Simulation summary

| formula | space group | system | functional | remark | result |
|---|---|---|---|---|---|
| GaSb | F-43m | primary knock-on gallium atom, 4-fold coordinated by Sb, 144 atoms in the cell, 0 K, knock-on direction ≈3° from [100] and 53° from an outward bond vector, Sb atom 4.7 Å ahead and 2.0 Å off that line, one run with recoil energy 13.1 eV | HSE06 on r2SCAN geometries | not checked against measurements | stored energy E_stored of the displacement damage after structural relaxation 1.55 eV |
| Sb2Te3 | - | primary knock-on tellurium atom, tetradymite structure, 6 bonded Sb neighbours, 140-atom simulation cell, 0 K, lattice from r2SCAN+rVV10, PKA velocity along [-0.35 1 -0.65 0.03], misaligned 36° from the nearest bond direction, straight-line closest approach 0.9 Å to the Te atom 4.2 Å downstream, single MD trajectory after a 10.9 eV recoil | RPBE on r2SCAN geometries | not checked against measurements | stored energy E_stored of the displacement damage after structural relaxation 1.13 eV |
| InGaAs2 | - | primary knock-on indium atom, ZB with CuAu ordering, 4 As nearest neighbours, 144-atom cell, 0 K, PKA direction ~3° off [100], 56° off the nearest-neighbour bond, straight-line miss distance 1.9 Å at the As atom 4.5 Å ahead, single run at 18.8 eV | RPBE on r2SCAN geometries | not checked against measurements | stored energy E_stored of the displacement damage after structural relaxation 4.39 eV |
| GaP | F-43m | primary knock-on phosphorus atom, [-0.2 -1 -0.57] recoil in a 144-atom cell at 0 K, 4-fold Ga coordination, launched 29° from the vector to a bonded neighbour, initial line of flight passing 1.1 Å from the Ga atom 2.1 Å ahead | r2SCAN molecular dynamics | not checked against measurements | stored energy of the relaxed damage for a recoil energy of 20.6 eV 4.30 eV; stored energy of the relaxed damage for a recoil energy of 24.8 eV 4.30 eV; stored energy of the relaxed damage for a recoil energy of 29.7 eV 4.30 eV; stored energy of the relaxed damage for a recoil energy of 35.7 eV 3.04 eV; stored energy of the relaxed damage for a recoil energy of 39.1 eV 3.04 eV; stored energy of the relaxed damage for a recoil energy of 42.8 eV 8.70 eV |
| WS2 | - | recoiling W atom, 2H polytype, bonded to 6 S, 150-atom cell at 0 K, at r2SCAN+rVV10's lattice, kicked along [-0.32 1 -0.68 -0.47], 16° from pointing at a bonded neighbour, on a line that passes 0.7 Å from the S atom 2.3 Å ahead | r2SCAN molecular dynamics | not checked against measurements | stored energy of the relaxed damage for a recoil energy of 18.8 eV 9.55 eV; stored energy of the relaxed damage for a recoil energy of 20.6 eV 9.55 eV |
| AlF3 | - | recoiling Al atom, α-AlF3 structure, bonded to 6 F, 176-atom cell at 0 K, kicked along [-0.28 1 -0.72 -0.28], 24° from pointing at a bonded neighbour, on a line that passes 0.8 Å from the F atom 1.6 Å ahead, one trajectory after a recoil of 74 eV | RPBE on r2SCAN geometries | not checked against measurements | stored energy E_stored of the displacement damage after structural relaxation 12.49 eV |
| Si2N2O | - | primary knock-on silicon atom, sinoite structure, c < b < a, PKA bonded to 3 N and 1 O, 200-atom cell, 0 K, recoil along [-1 -0.34 0.94], 36° from the nearest bond direction, impact parameter 0.9 Å to the N atom 3.8 Å ahead | r2SCAN molecular dynamics | not checked against measurements; run without spin, though a magnetic state lies lower | stored energy of the relaxed damage for a recoil energy of 32.6 eV 15.86 eV |
| SiC | P63mc | primary knock-on silicon atom, polytype 4H, PKA site: one of the inequivalent sites, coordination: 4 C, cell: 192 atoms, 0 K, recoil angle: ~3° to [0001] and 3° to a bonded neighbor's direction, impact parameter: 0.1 Å to C at 1.9 Å along the recoil axis, recoil energy: 61.6 eV, one trajectory | RPBE on r2SCAN geometries | not checked against measurements | stored energy E_stored of the displacement damage after structural relaxation 5.45 eV |
| BN | - | primary knock-on boron atom, hexagonal BN structure, bonded to 3 N, 192-atom cell at 0 K, at r2SCAN+rVV10's lattice, kicked about 3° off [11-20], 33° from pointing at a bonded neighbour, on a line that passes 0.1 Å from the B atom 2.5 Å ahead, one trajectory after a recoil of 81 eV | PBEsol on r2SCAN geometries | not checked against measurements | stored energy E_stored of the displacement damage after structural relaxation 10.46 eV |
| Si3N4 | - | primary knock-on silicon atom, β-Si3N4 structure, 4-fold coordinated by N, 182-atom supercell at 0 K, PKA direction [-0.54 0.06 0.49 -1], 34° from the nearest bond direction, impact parameter 0.3 Å with the Si atom 3.0 Å ahead | r2SCAN molecular dynamics | not checked against measurements | stored energy of the relaxed damage for a recoil energy of 97.2 eV 20.05 eV; stored energy of the relaxed damage for a recoil energy of 106 eV 10.43 eV |
| HfO2 | - | recoiling Hf atom, monoclinic baddeleyite structure, axes a < b < c, β = 99°, bonded to 7 O, 192-atom cell at 0 K, kicked along [-1 0.71 -0.52], 22° from pointing at a bonded neighbour, on a line that passes 0.8 Å from the O atom 4.9 Å ahead, one trajectory after a recoil of 32.6 eV | PBEsol on r2SCAN geometries | not checked against measurements | stored energy E_stored of the displacement damage after structural relaxation 4.76 eV |
| InGaZnO4 | - | primary knock-on oxygen atom, Ga/Zn-ordered layered cell with b shortest and c longest, coordinated by 1 Ga and 3 In, 182-atom cell, 0 K, kick direction [-0.05 1 0.05], 39° off the closest bond direction, missing the O atom 3.3 Å downrange by 0.5 Å, one MD trajectory at 15.7 eV recoil energy | RPBE on r2SCAN geometries | not checked against measurements; may depend on the k-points and the cell's size | stored energy E_stored of the displacement damage after structural relaxation 5.72 eV |